Computed values

1. TiMo2 (No. 63): EAM (force field) (remark: without LO-TO splitting) top zone-centre optical mode 304 cm^-1
2. potassium cyanamide (K2CN2) (No. 12): PBEsol (remark: without LO-TO splitting) top zone-centre optical mode 2011 cm^-1
3. RbLiMgS2 (No. 119): PBEsol (remark: without LO-TO splitting) top zone-centre optical mode 408 cm^-1
4. Ga2Al5As2Sb5 (No. 160), under uniaxial strain of -1.2% in the [0001] direction: PBEsol (remark: without LO-TO splitting) top zone-centre optical mode 359 cm^-1
5. InGa4As2Sb3 (No. 44), -1% biaxial strain parallel to (001): PBEsol (remark: without LO-TO splitting) top zone-centre optical mode 249 cm^-1
6. Mg2PbSiSb4 (No. 82): PBEsol (remark: without LO-TO splitting) top zone-centre optical mode 326 cm^-1
7. Li2ClI (No. 122), +1.5% biaxial strain parallel to (001): PBEsol (remark: without LO-TO splitting) top zone-centre optical mode 380 cm^-1
8. AlB3As4 (No. 160), under 5 GPa pressure: r2SCAN (remark: without LO-TO splitting) top zone-centre optical mode 711 cm^-1
9. Li5NBr2 (No. 71), shear strain of +2.25% between the [010] and [100] directions: HSE06 (remark: without LO-TO splitting) top zone-centre optical mode 657 cm^-1
10. TiWSi4 (No. 22): PET-OMat-S (machine-learned potential) (remark: without LO-TO splitting) top zone-centre optical mode 444 cm^-1
11. rhombohedral BiAlO3 (R3c), +2.4% biaxial strain in the (11-20) plane: PBEsol (remark: without LO-TO splitting) top zone-centre optical mode 696 cm^-1
12. rhombohedral LaAlO3 (R-3c), -4.5% biaxial strain in the (0001) plane: r²SCAN+D3(BJ)-ATM (remark: without LO-TO splitting) top zone-centre optical mode 789 cm^-1
13. LaAuGa6 (No. 123), under 10 GPa pressure: PET-OMAD-S (machine-learned potential) (remark: without LO-TO splitting) top zone-centre optical mode 298 cm^-1
14. WFe3 (No. 221): HISS (remark: doubtful; without LO-TO splitting) top zone-centre optical mode 248 cm^-1
15. Nb2AlC (No. 166), +3% equibiaxial strain in (0001), other strain components zero: r2SCAN (remark: without LO-TO splitting) top zone-centre optical mode 601 cm^-1
16. InGa3P3Sb (No. 156): HSE06 (remark: without LO-TO splitting) top zone-centre optical mode 375 cm^-1
17. NaIF2 (No. 194): PET-MAD-S 1.6 (machine-learned potential) (remark: without LO-TO splitting) top zone-centre optical mode 471 cm^-1
18. Nb6NiAu (No. 200): PBEsol (remark: without LO-TO splitting) top zone-centre optical mode 261 cm^-1
19. ZrPdCu (No. 107): PBEsol (remark: without LO-TO splitting) top zone-centre optical mode 216 cm^-1
20. Al4NP3 (No. 38): GFN1-xTB (tight binding) (remark: without LO-TO splitting) top zone-centre optical mode 435 cm^-1
21. RbPI6 (C2/m): PBEsol (remark: without LO-TO splitting) top zone-centre optical mode 233 cm^-1
22. K2MgGeO4 (I-4): r2SCAN (remark: without LO-TO splitting) top zone-centre optical mode 792 cm^-1
23. Mg2YCu2 (No. 139), in the Mg2YPd2 lattice: HSE06 (remark: without LO-TO splitting) top zone-centre optical mode 325 cm^-1
24. HgAlSbTe (No. 160): PET-OMAD-S+D3(BJ) (machine-learned potential) (remark: without LO-TO splitting) top zone-centre optical mode 317 cm^-1